{"compound": "Mo (molybdenum)", "system": "W_{Mo} center, 12.5% W", "method": "DFT (PBEsol)", "density of electronic states g(E) within roughly 0.4 eV on either side of the Fermi level [states/eV per atom]": 0.591}
{"compound": "InAlNSb", "space_group": "R3m", "method": "DFT-LDA", "remark": "doubtful", "density of electronic states g(E) within roughly 0.4 eV on either side of the Fermi level [states/eV per atom]": 0.235}
{"compound": "Zr₂Ir intermetallic", "space_group": "No. 140", "system": "Ag_{Ir} center, 1 in 8", "method": "DFT (PBEsol)", "density of electronic states g(E) within roughly 0.4 eV on either side of the Fermi level [states/eV per atom]": 1.166}
{"compound": "cobalt nickel silicide CoNi₂Si₆", "space_group": "No. 164", "system": "Mn_{Co} center, 1 in 4", "method": "DFT-LDA", "remark": "doubtful", "density of electronic states g(E) within roughly 0.4 eV on either side of the Fermi level [states/eV per atom]": 0.262}